We ran PBEsol ΔSCF on r²SCAN+rVV10 geometries on an O atom (in C2F3O2; bonded to C, and to Zn of the surface; one of 2 alike) of the adsorbed product of the step OH* + CF3COOH → O2CCF3* + H2O on hydroxylated wurtzite ZnO(0001), with 5.6 bridging OH per nm² (coverage 0.92 per nm²) (remark: not checked against measurements; the slab has an unscreened polarization field; the product may have lower forms) and found that its O 1s core-level shift (CLS) from the line of O bound to C in gas-phase CF3COOH is -3.80 eV.
We ran r²SCAN ΔSCF on r²SCAN+rVV10 geometries on an O atom (bonded to C, and to Si of the surface) of intact adsorbed CF3COOH on SiO2 (amorphous, dried, strained and exposed Si, free OH: 1.4/nm²) (surface concentration Γ = 0.69 nm⁻²) (remark: not checked against measurements; one small patch, and a learned potential made the glass; the surface is metastable, as it has a lower form; at best metastable, as a reacted form is lower) and found that its O 1s core-level shift (CLS) from the line of O bound to C in gas-phase CF3COOH is 1.02 eV, its initial-state O 1s chemical shift referenced to C-bonded O in the free CF3COOH molecule is 2.21 eV and its O 1s BE shift due to final-state effects, referenced to O bound to C in CF3COOH vapor is -1.19 eV.
When an O atom (neighbours Zn at 1.89 Å (which has 4 O), Zn at 1.94 Å (3 O), In at 2.05 Å (4 O), Zn at 2.33 Å (5 O); 3.89 Å from the defect) at an O vacancy holding one H (charge -1; as H on metal; the missing O was bonded to 1 In and 3 Zn; nearest metals In at 1.4 Å, Zn at 2.2 Å, Zn at 2.4 Å, Zn at 3.0 Å and In at 3.2 Å) in amorphous InGaZnO4 (a-InGaZnO4) is calculated with LAK ΔSCF on r²SCAN geometries (remark: not checked against measurements; a learned potential made the glass; metals trap two of the electrons, and in HSE06 such forms are almost never as stable as charge +1; includes a lasting rearrangement of the glass; without the cell's charged background, about 0.2 eV higher per unit of positive charge), the XPS chemical shift ΔEb of the O 1s level relative to its mean in the defect-free film is -0.86 eV.
When an O atom (bonded to 3 Hf at 2.03 to 2.12 Å; 2.8 Å from the defect's centre; 5.8 Å into the amorphous HfO2 from the interface) at interstitial H (charge -1; 4.2 Å into the amorphous HfO2 from the interface) in a stack of amorphous HfO2 on amorphous Al2O3 is calculated with PBEsol ΔSCF on HSE06 geometries (remark: atoms' shifts narrowly missed their lab check; one small model of the interface; includes a wider rearrangement of the stack), the ΔBE(O 1s) vs. the interior mean of defect-free amorphous HfO2 is -0.26 eV, the O 1s ΔBE (initial-state part, ref. mean BE inside a-HfO2 without the defect) is -0.31 eV and the final-state relaxation component of the oxygen 1s photoemission shift from the average line inside the amorphous HfO2 before the defect is introduced is 0.05 eV.
We ran r²SCAN ΔSCF on an O atom (of a hydroxyl; neighbours Ga at 1.92 Å (which has 4 O), Zn at 1.98 Å (4 O); H at 0.969 Å; 0.97 Å from the defect) at interstitial H (charge -1; as a hydroxyl; nearest metals Ga at 2.3 Å, Zn at 2.4 Å, Ga at 2.7 Å, Ga at 2.8 Å and Zn at 2.9 Å) in amorphous Ga-Zn oxide (Ga:Zn = 1:2) (remark: a learned potential made the glass; metals trap two of the electrons, and in HSE06 such forms are almost never as stable as charge +1; without the cell's charged background, about 0.2 eV higher per unit of positive charge) and found that its XPS chemical shift ΔEb of the O 1s level relative to its mean in the defect-free film is 1.58 eV.
When interstitial oxygen (O_i) in β-Ga2O3 (charge 0, on the O site with 3 Ga at 1.84 to 1.94 Å, atom: O with 1 O at 1.45 Å and 2 Ga at 1.86 to 1.92 Å, bonded to the defect's own O) is calculated with r²SCAN ΔSCF (remark: such values missed their lab check), the ΔEB(O 1s) relative to the same site in the perfect lattice is 1.88 eV, the O 1s binding energy minus its site-averaged value in the defect-free lattice is 1.65 eV, the initial-state contribution to the O 1s core-level shift relative to the same site in the perfect crystal is 1.73 eV and the final-state relaxation contribution to the O 1s BE shift from the perfect-lattice value at the same site is 0.15 eV.
We ran r²SCAN ΔSCF on HSE06 geometries on an O atom (bonded to 2 Si at 1.60 to 1.61 Å with an angle of 144°; 5.6 Å into the amorphous SiO2 from the interface at the Si face (0001) of 4H-SiC) in a stack of SiO2 on the polar planes of SiC (4H polytype) (remark: atoms' shifts narrowly missed their lab check; one small model of the interface) and found that its O 1s chemical shift from the average binding energy in the bulk-like region of the amorphous SiO2 is 0.01 eV.
We ran HSE06 ΔSCF on r²SCAN geometries on an O atom (neighbours In at 2.11 Å (which has 4 O), In at 2.16 Å (6 O), In at 2.17 Å (5 O), In at 2.33 Å (6 O); 2.71 Å from the defect) at interstitial H (charge -1; as H on metal; nearest metals In at 1.8 Å, In at 2.1 Å, In at 2.7 Å, Zn at 3.1 Å and Zn at 3.4 Å) in amorphous In-Zn oxide (In:Zn = 2:1) (remark: not checked against measurements; a learned potential made the glass; usually not the lowest form at this charge; without the cell's charged background, about 0.2 eV higher per unit of positive charge) and found that its XPS chemical shift ΔEb of the O 1s level relative to its mean in the defect-free film is 0.11 eV.
We ran r²SCAN ΔSCF on a random atom in a-In–Ga–Zn–O with cation ratio In:Ga:Zn = 1:4:1 (in the absence of defects) (remark: not checked against measurements; a learned potential made the glass) and found that its O 1s core-level binding energy shift relative to the O average in the defect-free film, averaged over the 3 sites bonded to 2 Ga and 1 Zn is 0.23 eV, its mean shift in O 1s core-electron binding energy (ΔCEBE) across the 7 sites whose first coordination shell is 3 Ga, measured from the O average in the defect-free film is 0.13 eV, its O 1s core-level binding energy shift relative to the O average in the defect-free film, averaged over the 3 sites bonded to 1 In and 2 Ga is 0.05 eV, its avg. ΔBE(Zn 2p) (4 sites, vs. mean Zn BE of the defect-free film) is 0.30 eV, its lowest of 4 site-resolved zinc 2p binding-energy shifts, with the zinc mean in the defect-free film taken as zero is 0.01 eV and its Zn 2p binding energy minus its mean over Zn atoms in the defect-free film, highest of 4 sites is 0.65 eV.
When an O atom (neighbours Ga at 1.90 Å (which has 4 O), Ga at 1.96 Å (4 O), In at 2.27 Å (5 O), In at 2.32 Å (5 O); 2.5 Å from the defect) at an O vacancy (charge +2; the missing O was bonded to 1 In and 2 Ga; nearest metals In at 2.1 Å, Ga at 2.2 Å, Ga at 2.3 Å, Ga at 2.7 Å and Ga at 3.2 Å) in amorphous indium-gallium oxide (1:1 In:Ga) is calculated with HSE06 ΔSCF on r²SCAN geometries (remark: not checked against measurements; a learned potential made the glass; includes a lasting rearrangement of the glass; without the cell's charged background, about 0.2 eV higher per unit of positive charge), the XPS chemical shift ΔEb of the O 1s level relative to its mean in the defect-free film is 0.87 eV.
We ran r²SCAN ΔSCF on HSE06 geometries on an O atom (bonded to 3 Hf at 1.95 to 2.25 Å; 4.6 Å into the amorphous HfO2 from the interface) in a stack of amorphous SiO2 capped with amorphous HfO2 (model no. 2) (remark: atoms' shifts narrowly missed their lab check; one small model of the interface) and found that its O 1s chemical shift from the average binding energy in the bulk-like region of the amorphous HfO2 is -0.29 eV.
When an O atom (bonded to H and S; donating an H bond to O) of intact adsorbed MeSO3H on hydroxylated m-HfO2(-111) slab with 2.3 singly coordinated and 2.3 bridge-bonded OH groups per nm² of surface (surface concentration Γ = 0.76 nm⁻²) is calculated with HSE06 ΔSCF on r²SCAN+rVV10 geometries (remark: not checked against measurements; at best metastable, as a reacted form is lower), the core-level O 1s binding-energy shift (relative to O bonded to H and S in gaseous MeSO3H) is -0.40 eV.
We ran PBEsol ΔSCF on r²SCAN geometries on a tellurium-for-oxygen substitution (Te_O) in bixbyite In2O3 (charge +2, atom: O with 1 Te at 1.97 Å and 3 In at 2.24 to 2.40 Å, 2.0 Å from the defect) (remark: such values missed their lab check) and found that its O 1s core-electron binding energy shift (ΔCEBE) relative to the pristine lattice is 1.68 eV.
We ran LAK ΔSCF on r²SCAN geometries on an O atom (bonded to 1 B at 1.38 Å and 2 Hf at 2.15 to 2.26 Å; bonded to the added B; 3.5 Å into the amorphous HfO2 from the electrode's outer plane) at interstitial B (2.4 Å into the amorphous HfO2 from the electrode's outer plane) in a stack of TiN(001)/a-HfO2/TiN(001) (+5.2 O/nm²) (remark: atoms' shifts narrowly missed their lab check; one small model of the interface; the stack has a lower, rebuilt form; includes a wider rearrangement of the stack; the shift's zero is unsure by a few tenths of an eV) and found that its O 1s binding energy shift with respect to the average in defect-free amorphous HfO2 at 3–5.5 Å from the metal is 1.50 eV.
When an O atom (neighbours In at 2.06 Å (which has 4 O), In at 2.07 Å (5 O), In at 2.17 Å (5 O); 2.08 Å from the defect) at an O vacancy (charge +2; the missing O was bonded to 2 In and 1 Ga; nearest metals In at 2.3 Å, In at 2.4 Å, Ga at 2.6 Å, Zn at 3.4 Å and Ga at 3.5 Å) in amorphous In-Ga-Zn oxide (In:Ga:Zn = 3:1:2) is calculated with r²SCAN ΔSCF (remark: not checked against measurements; a learned potential made the glass; without the cell's charged background, about 0.2 eV higher per unit of positive charge), the XPS chemical shift ΔEb of the O 1s level relative to its mean in the defect-free film is 0.12 eV.
When an O atom (bonded to 3 Hf at 2.05 to 2.29 Å; 6.2 Å into the amorphous HfO2 from the interface) in a stack of a-HfO2/1L-MoS2 heterostructure is calculated with HSE06 ΔSCF on HSE06+D3(BJ) geometries (remark: atoms' shifts narrowly missed their lab check; one small model of the interface), the O 1s chemical shift from the average binding energy in the bulk-like region of the amorphous HfO2 is -0.33 eV.
We ran PBEsol ΔSCF on r²SCAN geometries on the oxygen vacancy (V_O) in zircon (ZrSiO4) (charge +2, atom: O with 2 Si at 1.65 to 1.75 Å and 1 Zr at 2.33 Å, 4.2 Å from the defect) (remark: such values missed their lab check) and found that its O 1s core-electron binding energy shift (ΔCEBE) relative to the pristine lattice is 1.68 eV.
We ran PBEsol ΔSCF on HSE06 geometries on an O atom (bonded to 1 Si at 1.63 Å, 1 Ga at 1.95 Å and 1 Zn at 1.98 Å; 0.2 Å into the amorphous InGaZnO4 from the interface) in a stack of amorphous SiO2 on amorphous InGaZnO4 (remark: atoms' shifts narrowly missed their lab check; one small model of the interface) and found that its O 1s chemical shift from the average binding energy in the bulk-like region of the amorphous InGaZnO4 is 0.48 eV, its initial-state O 1s core-level shift with respect to the average line position inside the a-InGaZnO4 is -0.38 eV and its O 1s final-state shift vs. the mean BE inside the a-InGaZnO4 layer is 0.86 eV.
We ran r²SCAN ΔSCF on an O atom (of a hydroxyl; neighbours Zn at 1.92 Å (which has 4 O), Zn at 2.01 Å (4 O), In at 2.45 Å (6 O); H at 0.988 Å; 0.99 Å from the defect) at interstitial H (charge +1; as a hydroxyl; nearest metals Zn at 2.3 Å, Zn at 2.5 Å, Ga at 2.5 Å, In at 2.9 Å and Ga at 3.0 Å) in a-In–Ga–Zn–O with cation ratio In:Ga:Zn = 1:1:2 (remark: a learned potential made the glass; without the cell's charged background, about 0.2 eV higher per unit of positive charge) and found that its XPS chemical shift ΔEb of the O 1s level relative to its mean in the defect-free film is 1.10 eV.
We ran r²SCAN ΔSCF on hydrogen at an interstitial site complexed with an aluminum-for-hafnium substitution (H_i–Al_Hf) in ordered Hf0.5Zr0.5O2 (Pc) (polar orthorhombic phase, Hf and Zr in alternate (001) planes, charge -2, atom: O with 1 Al at 2.00 Å, 2 Zr at 2.10 to 2.26 Å and 1 Hf at 2.39 Å, 2.0 Å from the defect) (remark: such values missed their lab check) and found that its ΔEB(O 1s) relative to the same site in the perfect lattice is -0.58 eV, its O 1s binding energy minus its site-averaged value in the defect-free lattice is -0.35 eV, its initial-state contribution to the O 1s core-level shift relative to the same site in the perfect crystal is -0.57 eV and its final-state relaxation contribution to the O 1s BE shift from the perfect-lattice value at the same site is -0.01 eV.
When an O atom (bonded to 2 Si at 1.63 to 1.65 Å with an angle of 157°; 4.6 Å from the defect's centre; 0.5 Å into the amorphous SiO2 from the interface) at a regular Si-Si bond with added 2 F (charge 0; 1.1 Å into the Si from the interface) in a stack of (001)Si/SiO2 structure (model no. 2) is calculated with PBEsol ΔSCF on HSE06 geometries (remark: atoms' shifts narrowly missed their lab check; one small model of the interface), the ΔBE(O 1s) vs. the interior mean of defect-free amorphous SiO2 is -0.91 eV, the O 1s ΔBE (initial-state part, ref. mean BE inside a-SiO2 without the defect) is 0.08 eV and the final-state relaxation component of the oxygen 1s photoemission shift from the average line inside the amorphous SiO2 before the defect is introduced is -0.99 eV.
We ran r²SCAN ΔSCF on an added O atom (bonded to 4 W at 1.95 to 2.12 Å; in the electrode's outer plane that the polarization points away from) at interstitial O (in the electrode's outer plane that the polarization points away from) in a stack of orthorhombic Hf0.5Zr0.5O2 sandwiched between W(001) electrodes with 6.0 additional O atoms/nm² (remark: atoms' shifts narrowly missed their lab check; one small model of the interface; the stack has a lower, rebuilt form; the shift's zero is unsure by a few tenths of an eV) and found that its core-level O 1s binding-energy shift (relative to the mean line 3 to 5.5 Å from the metal in the orthorhombic Hf0.5Zr0.5O2 without the defect) is 1.41 eV.
When an O atom (bonded to O, and to Ru of the surface) of intact adsorbed O2 on H/Ru(0001) (1 ML, fcc hollow) (surface concentration Γ = 0.99 nm⁻²) is calculated with PBEsol ΔSCF on r²SCAN+rVV10 geometries (remark: not checked against measurements; at best metastable, as a reacted form is lower; a bond of the surface opens), the O 1s BE shift from O with 2 bonded H neighbors in H2O vapor (WF of the adsorbate-free surface added) is -4.21 eV.
We ran HSE06 ΔSCF on an O atom (bonded to 1 H at 0.97 Å and 2 Si at 1.73 to 1.89 Å; bonded to the added H; 0.9 Å into the amorphous SiO2 from the interface) at interstitial H (charge +1; 1.4 Å into the amorphous SiO2 from the interface) in a stack of SiO2 on the (001) surface of Si0.75Ge0.25 constrained in plane to the silicon lattice (remark: atoms' shifts narrowly missed their lab check; one small model of the interface; the alloy is an ordered stand-in) and found that its ΔBE(O 1s) vs. the interior mean of defect-free amorphous SiO2 is 2.41 eV.